DFT results

BaPtZn2Ge in I4mm | r2SCAN meta-GGA | Pt-site Vzz: -14.7 ×10²¹ V/m² | platinum electric field gradient (EFG) asymmetry parameter: 0.00
Hg₂MgSSe₂ in Cmc2₁ | r2SCAN+rVV10 and r2SCAN | hole polaron effective mass: 0.71 m₀